Computed values

r²SCAN run on W (wolfram) (space group Im-3m), ordered alloy with Pb on 1 of 16 W sites, W15Pb (Pm-3m), neutral cell, [100] uniaxial tension with lateral and shear stresses relaxed finished: true tensile stress (at 15% tensile strain) = 22.7 GPa, true tensile stress (at 17.5% tensile strain) = 23.1 GPa, true tensile stress (at 18.8% tensile strain) = 22.9 GPa, true tensile stress (at 20% tensile strain) = 21.4 GPa
RPBE run on RuSi (ruthenium monosilicide) (space group Pm-3m), uniaxial tension along [111] superimposed on a constant hydrostatic tensile stress of 2 GPa, other stress components relaxed, stress and strain relative to the hydrostatic state (remark: past the first instability in r2SCAN) finished: true tensile stress (at 7.5% tensile strain) = 11.0 GPa, true tensile stress (at 10% tensile strain) = 13.3 GPa, true tensile stress (at 12.5% tensile strain) = 14.9 GPa, true tensile stress (at 15% tensile strain) = 16.0 GPa, true tensile stress (at 17.5% tensile strain) = 16.6 GPa, true tensile stress (at 20% tensile strain) = 17.0 GPa
RPBE run on Ge (space group Fd-3m), ordered alloy with Si on 1 of 32 Ge sites, neutral Ge31Si cell of symmetry I-43m, in tension along [111], other stresses relaxed finished: true tensile stress (at 15% tensile strain) = 11.0 GPa, true tensile stress (at 17.5% tensile strain) = 11.1 GPa, true tensile stress (at 18.8% tensile strain) = 10.9 GPa, true tensile stress (at 20% tensile strain) = 10.6 GPa
PBEsol run on LiF (lithium fluoride) (space group Fm-3m), under [100] uniaxial tensile stress (remark: past the first instability in r2SCAN) finished: true tensile stress (at 10% tensile strain) = 5.70 GPa, true tensile stress (at 12.5% tensile strain) = 6.15 GPa, true tensile stress (at 15% tensile strain) = 6.40 GPa, true tensile stress (at 17.5% tensile strain) = 6.47 GPa, true tensile stress (at 20% tensile strain) = 6.41 GPa, true tensile stress (at 22.5% tensile strain) = 6.26 GPa
RPBE run on NiAl3 (nickel trialuminide) (space group Pnma), cementite-type structure, axes c < a < b, in tension along [010], other stresses relaxed finished: true tensile stress (at 1% tensile strain) = 1.35 GPa, true tensile stress (at 2.5% tensile strain) = 3.56 GPa, true tensile stress (at 5% tensile strain) = 6.49 GPa, true tensile stress (at 7.5% tensile strain) = 8.21 GPa, true tensile stress (at 10% tensile strain) = 10.3 GPa
RPBE run on CoAl (cobalt monoaluminide) (space group Pm-3m), one-dimensional strain normal to (111), laterally clamped finished: true tensile stress (at 36% tensile strain) = 28.5 GPa
RPBE run on NiAl (nickel monoaluminide) (space group Pm-3m), under [210] uniaxial tensile stress (remark: past the first instability in r2SCAN) finished: true tensile stress (at 30% tensile strain) = 19.0 GPa, true tensile stress (at 32.5% tensile strain) = 19.8 GPa, true tensile stress (at 35% tensile strain) = 20.4 GPa, true tensile stress (at 37.5% tensile strain) = 20.6 GPa, true tensile stress (at 40% tensile strain) = 20.5 GPa, true tensile stress (at 42.5% tensile strain) = 20.1 GPa
PBEsol run on W5Si3 (pentatungsten trisilicide) (space group I4/mcm), W5Si3 prototype, [001] tensile loading, all other stresses zero (remark: past the first instability in r2SCAN) finished: true tensile stress (at 22.5% tensile strain) = 30.3 GPa, true tensile stress (at 25% tensile strain) = 31.2 GPa, true tensile stress (at 27.5% tensile strain) = 31.9 GPa, true tensile stress (at 30% tensile strain) = 32.5 GPa, true tensile stress (at 32.5% tensile strain) = 33.1 GPa, true tensile stress (at 35% tensile strain) = 33.6 GPa
r²SCAN run on NaCl (common salt) (space group Fm-3m), under [100] uniaxial tensile stress finished: true tensile stress (at 9.4% tensile strain) = 2.86 GPa, true tensile stress (at 10% tensile strain) = 2.93 GPa
PBEsol run on CoSi (cobalt monosilicide) (space group P2_13), B20 structure, loaded in tension along [100] under uniaxial stress finished: true tensile stress (at 1% tensile strain) = 2.99 GPa, true tensile stress (at 2.5% tensile strain) = 7.04 GPa, true tensile stress (at 5% tensile strain) = 12.3 GPa, true tensile stress (at 7.5% tensile strain) = 16.2 GPa, true tensile stress (at 10% tensile strain) = 18.9 GPa, true tensile stress (at 12.5% tensile strain) = 20.7 GPa
PBEsol run on Rh2Si (space group Pnma), structure type Co2Si, lattice parameters b < a < c, [100] tensile test under uniaxial stress conditions finished: true tensile stress (at 15% tensile strain) = 10.1 GPa, true tensile stress (at 17.5% tensile strain) = 11.8 GPa, true tensile stress (at 20% tensile strain) = 13.4 GPa, true tensile stress (at 21.2% tensile strain) = 13.9 GPa, true tensile stress (at 22.5% tensile strain) = 14.1 GPa, true tensile stress (at 23.2% tensile strain) = 14.1 GPa
PBEsol run on GaSb (gallium(III) antimonide) (space group F-43m), uniaxial tension along [100] superimposed on a constant hydrostatic tensile stress of 2 GPa, other stress components relaxed, stress and strain relative to the hydrostatic state finished: true tensile stress (at 1% tensile strain) = 0.57 GPa, true tensile stress (at 2.5% tensile strain) = 1.41 GPa, true tensile stress (at 5% tensile strain) = 2.85 GPa, true tensile stress (at 7.5% tensile strain) = 4.25 GPa, true tensile stress (at 10% tensile strain) = 5.57 GPa, true tensile stress (at 12.5% tensile strain) = 6.81 GPa
r²SCAN run on Mo (molybdenum) (space group Im-3m), ordered alloy with Sc on 1 of 16 Mo sites, Mo15Sc (Pm-3m), neutral cell, [100] uniaxial tension with lateral and shear stresses relaxed finished: true tensile stress (at 13.9% tensile strain) = 28.9 GPa, true tensile stress (at 15% tensile strain) = 28.7 GPa, true tensile stress (at 16.2% tensile strain) = 28.2 GPa, true tensile stress (at 17.5% tensile strain) = 27.6 GPa
r²SCAN run on TaAl3 (tantalum trialuminide) (space group I4/mmm), D0_22, constant P = 4 GPa, tension ∥ [100], other stress components relaxed, stress and strain relative to the hydrostatically compressed cell (remark: past the first instability in r2SCAN) finished: true tensile stress (at 13.8% tensile strain) = 25.0 GPa, true tensile stress (at 14.6% tensile strain) = 25.4 GPa, true tensile stress (at 15% tensile strain) = 25.1 GPa, true tensile stress (at 15.6% tensile strain) = 24.6 GPa, true tensile stress (at 16.2% tensile strain) = 21.0 GPa, true tensile stress (at 17.5% tensile strain) = -1.70 GPa
r²SCAN run on NiSi (space group Pnma), MnP-type structure, axes b < a < c, in uniaxial strain normal to (010), lateral lattice held (remark: not well converged with the k-mesh, so an early peak may not be real; past the first instability in r2SCAN) finished: true tensile stress (at 37.5% tensile strain) = 36.5 GPa
r²SCAN run on HfSi2 (hafnium disilicide) (space group Cmcm), C49 phase (c < a < b setting), uniaxial tension along [001], lateral stresses relaxed finished: true tensile stress (at 1% tensile strain) = 2.50 GPa, true tensile stress (at 2.5% tensile strain) = 6.12 GPa, true tensile stress (at 5% tensile strain) = 11.3 GPa, true tensile stress (at 7.5% tensile strain) = 14.7 GPa, true tensile stress (at 10% tensile strain) = 17.6 GPa
PBEsol run on Cu3Sn (space group Pmmn), D0a structure, axes b < c < a, in tension along [100], other stresses relaxed finished: true tensile stress (at 10.6% tensile strain) = 6.05 GPa, true tensile stress (at 11.2% tensile strain) = 5.82 GPa, true tensile stress (at 12.5% tensile strain) = 5.55 GPa
r²SCAN run on BaF2 (barium difluoride) (space group Fm-3m), cubic fluorite phase, [100] tensile loading, zero lateral and shear stresses (remark: past the first instability in r2SCAN) finished: true tensile stress (at 17.5% tensile strain) = 13.0 GPa, true tensile stress (at 20% tensile strain) = 15.1 GPa, true tensile stress (at 22.5% tensile strain) = 17.1 GPa, true tensile stress (at 25% tensile strain) = 19.1 GPa, true tensile stress (at 27.5% tensile strain) = 21.0 GPa, true tensile stress (at 30% tensile strain) = 22.8 GPa
rev-vdW-DF2 run on P (elemental phosphorus) (space group Cmce), black phosphorus structure, a < c < b, uniaxial tension along [010], other stresses relaxed (remark: past the first instability in r2SCAN+rVV10) finished: true tensile stress (at 7.5% tensile strain) = 2.26 GPa, true tensile stress (at 8.8% tensile strain) = 2.40 GPa, true tensile stress (at 10% tensile strain) = 2.47 GPa, true tensile stress (at 11.2% tensile strain) = 2.49 GPa, true tensile stress (at 12.5% tensile strain) = 2.47 GPa, true tensile stress (at 15% tensile strain) = 2.43 GPa
RPBE run on AlTi2N (space group P6_3/mmc), Mn+1AXn (MAX) phase, pulled along [2-1-10], remaining stress components fully relaxed finished: true tensile stress (at 1% tensile strain) = 2.60 GPa, true tensile stress (at 2.5% tensile strain) = 6.16 GPa, true tensile stress (at 5% tensile strain) = 11.1 GPa, true tensile stress (at 7.5% tensile strain) = 15.1 GPa, true tensile stress (at 10% tensile strain) = 18.5 GPa, true tensile stress (at 12.5% tensile strain) = 21.6 GPa
r²SCAN run on Os (osmium) (space group P6_3/mmc), under [10-10] uniaxial tensile stress (remark: past the first instability in r2SCAN) finished: true tensile stress (at 15% tensile strain) = 53.1 GPa, true tensile stress (at 17.5% tensile strain) = 53.1 GPa, true tensile stress (at 20% tensile strain) = 51.3 GPa
PBEsol run on KTaO3 (potassium metatantalate) (space group Pm-3m), cubic perovskite, ideal tensile test along [110], cell free to relax under zero stress in the other components (remark: past the first instability in r2SCAN) finished: true tensile stress (at 45% tensile strain) = 57.6 GPa
r²SCAN run on VN (vanadium(III) nitride) (space group Fm-3m), under [110] uniaxial tensile stress (remark: in r2SCAN the structure is unstable, or nearly so, even before it's strained) finished: true tensile stress (at 15% tensile strain) = 32.2 GPa, true tensile stress (at 17.5% tensile strain) = 37.8 GPa, true tensile stress (at 20% tensile strain) = 42.8 GPa, true tensile stress (at 22.5% tensile strain) = 46.9 GPa, true tensile stress (at 25% tensile strain) = 50.2 GPa, true tensile stress (at 27.5% tensile strain) = 52.7 GPa
PBEsol run on NbAl3 (niobium trialuminide) (space group I4/mmm), D0₂₂ lattice strained normal to the (110) plane, in-plane lattice parameters held fixed finished: true tensile stress (at 1.2% tensile strain) = 3.68 GPa, true tensile stress (at 3% tensile strain) = 8.48 GPa, true tensile stress (at 6% tensile strain) = 14.9 GPa, true tensile stress (at 9% tensile strain) = 19.5 GPa, true tensile stress (at 12% tensile strain) = 22.9 GPa, true tensile stress (at 15% tensile strain) = 25.2 GPa
RPBE run on PtAl2 (platinum dialuminide) (space group Fm-3m), fluorite lattice, [100] tensile loading under constant 8 GPa hydrostatic confinement, all other strains free to relax, stress and strain as increments from the hydrostatic preload (remark: past the first instability in r2SCAN) finished: true tensile stress (at 25% tensile strain) = 19.8 GPa, true tensile stress (at 27.5% tensile strain) = 22.2 GPa, true tensile stress (at 30% tensile strain) = 24.7 GPa, true tensile stress (at 32.5% tensile strain) = 27.5 GPa, true tensile stress (at 35% tensile strain) = 30.1 GPa, true tensile stress (at 37.5% tensile strain) = 32.4 GPa
PBEsol run on NiGe (nickel monogermanide) (space group Pnma), structure type MnP, lattice parameters b < a < c, [100] tensile test under uniaxial stress conditions finished: true tensile stress (at 1% tensile strain) = 1.28 GPa, true tensile stress (at 2.5% tensile strain) = 2.24 GPa, true tensile stress (at 5% tensile strain) = 4.13 GPa, true tensile stress (at 7.5% tensile strain) = 5.55 GPa, true tensile stress (at 10% tensile strain) = 6.33 GPa, true tensile stress (at 12.5% tensile strain) = 7.63 GPa
r²SCAN run on ZnTe (space group F-43m), in tension along [111], other stresses relaxed finished: true tensile stress (at 1% tensile strain) = 0.82 GPa, true tensile stress (at 2.5% tensile strain) = 2.04 GPa, true tensile stress (at 5% tensile strain) = 3.93 GPa, true tensile stress (at 7.5% tensile strain) = 5.60 GPa, true tensile stress (at 10% tensile strain) = 6.94 GPa, true tensile stress (at 12.5% tensile strain) = 7.71 GPa
r²SCAN run on Co (space group P63/mmc), under a constant hydrostatic pressure of 8 GPa, in tension along [0001], other stresses relaxed, stress and strain counted from the hydrostatic state finished: true tensile stress (at 1% tensile strain) = 3.90 GPa, true tensile stress (at 2.5% tensile strain) = 9.23 GPa, true tensile stress (at 5% tensile strain) = 17.3 GPa, true tensile stress (at 7.5% tensile strain) = 24.0 GPa, true tensile stress (at 10% tensile strain) = 29.3 GPa
PBEsol run on Ag (space group Fm-3m), in tension along [100], other stresses relaxed (remark: past the first instability in r2SCAN) finished: true tensile stress (at 27.5% tensile strain) = 15.6 GPa, true tensile stress (at 30% tensile strain) = 16.1 GPa, true tensile stress (at 32.5% tensile strain) = 16.3 GPa, true tensile stress (at 35% tensile strain) = 16.4 GPa, true tensile stress (at 37.5% tensile strain) = 16.4 GPa, true tensile stress (at 40% tensile strain) = 16.1 GPa
PBEsol run on Cu (space group Fm-3m), in uniaxial strain normal to (111), lateral lattice held (remark: past the first instability in r2SCAN) finished: true tensile stress (at 15% tensile strain) = 23.8 GPa
r²SCAN run on CuAl2 (copper dialuminide) (space group I4/mcm), C16-type structure, tensile axis [100], uniaxial stress state finished: true tensile stress (at 1% tensile strain) = 1.71 GPa, true tensile stress (at 2.5% tensile strain) = 4.04 GPa, true tensile stress (at 5% tensile strain) = 7.33 GPa, true tensile stress (at 7.5% tensile strain) = 10.8 GPa, true tensile stress (at 8.1% tensile strain) = 11.3 GPa, true tensile stress (at 8.8% tensile strain) = 11.6 GPa
RPBE run on Ru (elemental ruthenium) (space group P6_3/mmc), ordered alloy with Ni on 1 of 16 Ru sites, charge-neutral Ru15Ni cell with P-6m2 symmetry, under [0001] uniaxial tensile stress, remaining stresses zero finished: true tensile stress (at 11.2% tensile strain) = 33.0 GPa, true tensile stress (at 12.5% tensile strain) = 32.8 GPa, true tensile stress (at 15% tensile strain) = 32.4 GPa, true tensile stress (at 17.5% tensile strain) = 31.5 GPa